Simulation summary

Task: estimate the GGA-PBEsol result for a neutral P-on-In antisite (next to 2 As, 2 P and 2 Sb) in In4PAs2Sb (Cmmm) (32-atom cell).
Answer: average nearest-neighbor outward relaxation at the defect site -0.122 Å and maximum atomic displacement in the host lattice 0.289 Å

Q: What does GGA-PBEsol give for a neutral tin vacancy defect (site 1 of 6) in SiSn (P1) (supercell size: 24 atoms)?
A: The average nearest-neighbor outward relaxation at the defect site is -0.659 Å and the maximum atomic displacement in the host lattice is 2.439 Å.

Task: estimate the GGA-PBEsol result for neutral antisite niobium on the tantalum sublattice (site 2 of 2) in TaNbN2 (Pmm2) (supercell size: 24 atoms).
Answer: average nearest-neighbor outward relaxation at the defect site 0.009 Å and maximum atomic displacement in the host lattice 0.010 Å

Task: estimate the GGA-PBEsol result for a neutral Zr vacancy in ZrNi4Zn (F-43m) (24-atom cell).
Answer: average nearest-neighbor outward relaxation at the defect site -0.066 Å and maximum atomic displacement in the host lattice 0.330 Å

Q: What does r²SCAN give for neutral antisite zinc on the tellurium sublattice (site 5 of 6) in MgZn2Te3 (P3m1) (supercell size: 36 atoms)?
A: The average nearest-neighbor outward relaxation at the defect site is -0.094 Å and the maximum atomic displacement in the host lattice is 0.155 Å.

Task: estimate the GGA-PBE result for a neutral carbon vacancy defect in Hf2TiCN2 (P-3m1) (supercell size: 24 atoms).
Answer: average nearest-neighbor outward relaxation at the defect site 0.050 Å and maximum atomic displacement in the host lattice 0.051 Å

Q: What does GGA-PBE give for a neutral barium vacancy defect in cubic perovskite BaZrO3 (supercell size: 40 atoms)?
A: The average nearest-neighbor outward relaxation at the defect site is 0.110 Å and the maximum atomic displacement in the host lattice is 0.110 Å.

Q: What does GGA-PBEsol give for a neutral gallium vacancy defect (site 3 of 3) in In4Ga3AlN8 (Cm) (supercell size: 32 atoms)?
A: The average nearest-neighbor outward relaxation at the defect site is 0.263 Å and the maximum atomic displacement in the host lattice is 0.337 Å.

Task: estimate the GGA-PBE result for neutral antisite silicon on the cobalt sublattice in Co2NiSi6 (I4/mmm) (supercell size: 45 atoms).
Answer: average nearest-neighbor outward relaxation at the defect site 0.138 Å and maximum atomic displacement in the host lattice 0.156 Å

Task: estimate the r²SCAN result for a neutral copper vacancy defect (site 2 of 2) in Cu2AlGaS4 (I-4) (supercell size: 32 atoms).
Answer: average nearest-neighbor outward relaxation at the defect site -0.055 Å and maximum atomic displacement in the host lattice 0.077 Å

Task: estimate the rVV10 result for neutral antisite sulfur on the selenium sublattice in Mo2S2SeTe (P3m1) (supercell size: 24 atoms).
Answer: average nearest-neighbor outward relaxation at the defect site -0.027 Å and maximum atomic displacement in the host lattice 0.027 Å

Task: estimate the GGA-PBE result for a neutral silicon vacancy defect (next to 4 Ge) in Ge2Si (P3m1) (supercell size: 36 atoms).
Answer: average nearest-neighbor outward relaxation at the defect site -0.307 Å and maximum atomic displacement in the host lattice 0.485 Å